DFT results

compound, case, method, remark, ionisation energy [eV]
NbS2H, "2D slab, two layers, parallel, S over H", rev-vdW-DF2, doubtful, 6.4